O dangling bond (backed by one Si) near the interface of SiO2 on the polar faces of 4H-SiC, 3.3 Å into the amorphous SiO2 from interface 1, the Si face, (0001), of 4H-SiC against SiO2, total charge 0, reaction: O-H → bare O + H in a nearby bond | RPBE (remark: one path at one site in one model; the bonds that change differ from those named; not checked against measurements) | E_a (forward) 2.41 eV | E_TS − E_FS 0.78 eV | E_FS − E_IS 1.64 eV